First-principles data

According to DFT (PBEsol), CaAl2SnO6 (R3) (remark: doubtful) has a hole mass (harmonic mean over directions) of 2.638 m_e.
At the DFT (PBEsol) level, NiAu4Cd (P4/mmm) shows a volume of 16.2 Å³ per atom.
At the rVV10 level, Hf3Se2 (I4/mmm) shows a lowest optical phonon at the zone centre (negative if imaginary) of 70.06 cm⁻¹.
According to PET-OMat-S (machine-learned potential), ZrNiSi (P63mc) (remark: without LO-TO splitting) has a highest zone-center phonon frequency of 349 cm⁻¹.
According to PBEsol+D3, Cd3Zn3Se5Te (P3m1) has a mean electron effective mass of 0.08 electron masses.
According to HSE06 hybrid DFT, NbW (Fd-3m) (-3% strain along [001], no Poisson relaxation) (remark: without LO-TO splitting) has a highest zone-center phonon frequency of 272 cm⁻¹.
According to PBEsol+SOC, EuAg5 (F-43m) has a net magnetic moment of 1.18 μB per atom.
At the r2SCAN meta-GGA level, Sn2SiC (P3m1) shows a volume of 21.4 Å³ per atom.
According to MS-B86bl, AgPt5 (C2/m) (remark: doubtful: it includes the strain energy of another functional's geometry) has a formation energy of 0.02 eV per atom.
At the r2SCAN meta-GGA level, rhombohedral BaTiO3 (R3m) ((10-10) biaxial strain, ε∥ = +3%, ε⊥ = 0) shows an energy relative to the unstrained cell of 17.27 meV/atom and a mean in-plane stress, positive in tension of 6.872 GPa.
At the DFT-LDA level, MnIr2 (Cmmm) (uniaxially strained by +3.6% along [010]) shows a net magnetic moment of 0.43 μB per atom.
At the r2SCAN meta-GGA level, Ti8Si5C (I-4) shows a lowest optical phonon at the zone centre (negative if imaginary) of 112.1 cm⁻¹.